Calculated properties

When HfPt₂Zn₂ in Fddd is calculated with r²SCAN, the nearest neighbours (Zn–Zn) is 2.55 Å, the nearest neighbours (Pt–Zn) is 2.57 Å and the nearest neighbours (Hf–Pt) is 2.73 Å.
When Sr2Zn2Si3 in Cmcm is calculated with r²SCAN, the absorption of a small sphere in water (400 to 700 nm) is 11 μm²/μm³ and the absorption of a small sphere in water (700 to 1350 nm) is 5.6 μm²/μm³.
When PrPdSi in P2₁/c is calculated with r²SCAN, the elastic constant (C44) is 44.9 GPa, the elastic constant (C55) is 47.8 GPa, the elastic constant (C66) is 43.3 GPa, the elastic constant (C15) is -4.6 GPa, the elastic constant (C25) is 12.2 GPa and the elastic constant (C35) is -10.9 GPa.
We ran r²SCAN on BaLaPuO6 in P-31c and found that its magnetisation is 0.071 T.
When LuCo₃P₂ in Pmmn is calculated with r²SCAN, the band centre from the Fermi level (filled shells, P 3p) is -5.31 eV.
We ran r²SCAN on Ba₃In₉Sn₂ in Immm and found that its width of hyperbolic range is 0.00 eV and its mean interband ε2 from 800 to 2500 nm is 47.
When C16H17NO2S in P21 is calculated with r²SCAN+rVV10, the electron mass (along b) is 2.4 m_e and the electron mass (at 4° from a) is 12 m_e.
When BaAlSi in P-6m2 is calculated with r²SCAN, the mean Bader charge (Ba) is 1.16 e, the mean Bader charge (Al) is 1.13 e and the mean Bader charge (Si) is -2.29 e.
When Hf₄Zn₃Ga in Pmmm is calculated with r²SCAN, the absorption of a small sphere in water (400 to 700 nm) is 15 μm²/μm³ and the absorption of a small sphere in water (700 to 1350 nm) is 4.9 μm²/μm³.
We ran r²SCAN on La₂Pt₃Al₅ in Ibam and found that its plasma frequency is 2.37 eV, its rms Fermi velocity is 2.75 ×10⁵ m/s, its resistivity times mean free path is 27.6 ×10⁻¹⁶ Ω m², its lowest plasma frequency is 1.93 eV, its highest plasma frequency is 2.77 eV and its resistivity times mean free path along best axis is 21.4 ×10⁻¹⁶ Ω m².
We ran r²SCAN on Cu₃Se₂F₂ in P2₁/c and found that its largest spin moment within a sphere is 0.46 μB and its best other order less best altermagnet is -14 meV per magnetic atom.
We ran r²SCAN on Ti2RhIn in P4/mmm and found that its interband ε2 (3 eV) is 18 and its interband ε2 (5 eV) is 15.
We ran r²SCAN+rVV10 on CmSeBr in P2₁/c and found that its electrons per atom (filled shells, Cm 6d) is 1.8, its electrons per atom (filled shells, Cm 5f) is 7.1, its band centre from the valence band top (filled shells, Cm 5f) is -2.74 eV, its electrons per atom (filled shells, Se 4p) is 4.6, its band centre from the valence band top (filled shells, Se 4p) is -1.74 eV and its electrons per atom (filled shells, Br 4p) is 5.3.
We ran r²SCAN on Sc₆PtAu₅ in Immm and found that its calculated band gap with spin-orbit coupling is 0.00 eV.
When Cd₃PI₂Cl in Pm is calculated with r²SCAN + spin-orbit coupling, the valence spin splitting is 0.00 meV, the valence spin splitting coefficient α is 0.06 eV Å, the conduction spin splitting is 4 meV and the conduction spin splitting coefficient α is 0.29 eV Å.
When Rh₅Ge₂Si in Pbam is calculated with r²SCAN, the field gradient Vzz (Ge) is 10.8 ×10²¹ V/m², the field gradient's asymmetry (Ge) is 0.03, the quadrupole coupling size (Ge) is 51.0 MHz, the highest NQR line (Ge) is 8.50 MHz, the field gradient Vzz (Si) is 3.47 ×10²¹ V/m² and the field gradient's asymmetry (Si) is 0.47.